r2SCAN+rVV10 predicts that ordered In₁.₅Al₀.₅O₃ (R3̄) has an electron density-of-states effective mass of 0.25 m_e, a hole density-of-states effective mass of 11.55 m_e, a minimum interband spacing to the next-higher band over near-edge electron states of 3.65 eV, a minimum directional electron effective mass of 0.25 m_e, a maximum directional electron effective mass of 0.26 m_e and an abs(E_c↑ − E_c↓) of 0.00 eV.